Simulation summary

PBEsol+D3 gives MgCdSn2O6 (space group R3) (remark: doubtful: it includes the strain energy of another functional's geometry) an E_f of -1.91 eV/atom.